Computed values

Crystal; Case; Method; Remark; Initial-state Hf 4f core-level shift ΔE_B with respect to the perfect crystal for the atom at 2.5 Å from the defect centre [eV]; Initial-state Hf 4f core-level shift ΔE_B with respect to the perfect crystal for the atom at 2.6 Å from the defect centre [eV]; Initial-state Hf 4f core-level shift ΔE_B with respect to the perfect crystal for the atom at 3.8 Å from the defect centre [eV]; Initial-state Hf 4f core-level shift ΔE_B with respect to the perfect crystal for the atom at 4.0 Å from the defect centre [eV]
monoclinic HfO2; Sn_Hf-V_O pair, O site (3 × Hf, 2.04–2.14 Å), q = -2; r2SCAN; "such values missed their lab check, which had only other elements; the frozen core may make Hf's shifts 10 to 20% too large"; -0.68; -0.20; -0.54; -0.51